First-principles data

| Formula | Symmetry | System | Method | Density of states N(E) averaged over approximately E_F ± 0.4 eV [states/eV per atom] |
|---|---|---|---|---|
| IrPtCuAl | F-43m | Au_{Pt}, sublattice concentration 1/8 | r²SCAN+rVV10 | 0.336 |